Computed values

Formula; Space group; experiment; Functional; Remark; Result
VNi₁₅Si₄; No. 123; -; DFT (r2SCAN); -; states at the Fermi level 0.28 per eV per atom
Li2PdGa; F-43m; -; DFT (r2SCAN); -; "reflectance (450 nm) 58 %; reflectance (550 nm) 83 %; reflectance (633 nm) 89 %; reflectance (650 nm) 90 %"
Nd₂WO₆; No. 19; Nd2WO6 (C2/c): formation enthalpy -2831 kJ/mol; DFT (r2SCAN); -; formation energy -3.22 eV per atom
MgAgAuIn; No. 216; -; DFT (r2SCAN); -; states at Fermi level with spin-orbit coupling 0.22 per eV per atom
CaRhIrGa₂; No. 119; -; DFT (r2SCAN); -; states at Fermi level with spin-orbit coupling 0.23 per eV per atom
YSc₂Mg₅; No. 139; -; DFT (r2SCAN); -; "wavelength (dip in reflectance) 720 nm; reflectance (dip in reflectance) 55 %"
tinaksite (K₂NaCa₂TiSi₇O₁₉(OH)); -; -; DFT (r2SCAN); -; "elastic constant (C44) 28.8 GPa; elastic constant (C55) 36.8 GPa; elastic constant (C66) 38.2 GPa; elastic constant (C14) -7.1 GPa; elastic constant (C15) 5.6 GPa; elastic constant (C16) -1.9 GPa"
RbLaCl₄; No. 62; -; r2SCAN+rVV10; -; "electrons per atom (filled shells, Rb 4p) 6.0; band centre from the valence band top (filled shells, Rb 4p) -8.31 eV; electrons per atom (filled shells, La 5d) 1.5; electrons per atom (filled shells, La 4f) 0.2; band centre from the valence band top (filled shells, La 4f) -1.26 eV; electrons per atom (filled shells, Cl 3p) 5.5"
V4MoFe; P4/mmm; -; DFT (r2SCAN); -; "mean Bader basin volume (V) 11.8 Å³; mean Bader basin volume (Mo) 17.6 Å³; mean Bader basin volume (Fe) 15.2 Å³"
PuHBr4; P-1; -; r2SCAN+rVV10; -; net magnetic moment 0.83 μB per atom
Mg₂TaWO₆; No. 146; -; r2SCAN+U; -; volume 11.1 Å³ per atom
BaMg₃Rh₂; No. 63; -; DFT (r2SCAN); -; "width of hyperbolic range 0.00 eV; mean interband ε2 from 800 to 2500 nm 34"
Sr₂Co(OH)₆; No. 14; -; hybrid DFT (HSE06); -; computed band gap 4.73 eV
LiBaScBr₆; No. 163; -; r2SCAN+SOC; -; "valence spin splitting 0.00 meV; valence spin splitting coefficient α 0.00 eV Å; conduction spin splitting 0.00 meV; conduction spin splitting coefficient α 0.00 eV Å"
RuBr₃; No. 59; -; r2SCAN+rVV10; -; "electron density of states mass 4.3 m_e; effective density of conduction states at 300 K 2.2e+20 per cm³; distance to the next conduction band 0.00 eV; hole mass 4.3 m_e; hole density of states mass 9.6 m_e; effective density of valence states at 300 K 7.4e+20 per cm³"
CsIn(CO₃)₂; No. 148; -; DFT (r2SCAN); -; "electrons per atom (filled shells, Cs 5p) 6.0; band centre from the valence band top (filled shells, Cs 5p) -6.24 eV; electrons per atom (filled shells, In 5s) 0.5; band centre from the valence band top (filled shells, In 5s) -6.77 eV; electrons per atom (filled shells, In 5p) 0.8; band centre from the valence band top (filled shells, In 5p) -5.63 eV"
Hf₃TaAl₂C₂; No. 156; -; DFT (r2SCAN); -; "unscreened plasma energy of free electrons 3.66 eV; least unscreened plasma energy over polarisations 2.85 eV; lowest plasmon 18.75 eV; sunlight absorbed by an opaque piece 49 %; daylight through a 10 nm film 31 %; width of hyperbolic range 0.00 eV"
MgCu₅Au₆; No. 71; -; DFT (r2SCAN); -; volume 14.9 Å³ per atom
NaSm(SeO3)(SeO4); P21/c; -; r2SCAN shifted to the HSE06 gap; 4f levels left out; "onset of direct absorption at 1 per μm 5.65 eV; computed onset above band gap 0.24 eV; onset of direct absorption at 10 per μm 6.19 eV; direct absorption at 589 nm 0.00 per μm; efficiency of an ideal solar cell 0.5 μm thick by direct absorption 0.0 %"
CaLuO(BO₃); No. 62; -; r2SCAN shifted to the HSE06 gap; -; "refractive index at long wavelengths 1.76; electronic permittivity 3.11; refractive index at 589 nm 1.78; birefringence at long wavelengths 0.030; birefringence at 589 nm 0.031; Abbe number 60"
AcCrO₄Cl; No. 12; -; DFT (r2SCAN); -; "field gradient Vzz (Cl) 2.65 ×10²¹ V/m²; field gradient's asymmetry (Cl) 0.16; quadrupole coupling size (Cl) 5.24 MHz; highest NQR line (Cl) 2.63 MHz"
Na₂InPuBr₈; No. 10; -; r2SCAN+rVV10; -; "energy above hull 48 meV/atom; cohesive energy 3.24 eV/atom; density 4.64 g/cm³; formation energy with spin-orbit coupling -1.520 eV/atom"
CsBrF₆; No. 148; -; hybrid DFT (HSE06); -; computed band gap 5.26 eV
Sc2Mg2Ag3Zn; P-4m2; -; DFT (r2SCAN); -; "wavelength (dip in reflectance) 460 nm; reflectance (dip in reflectance) 40 %"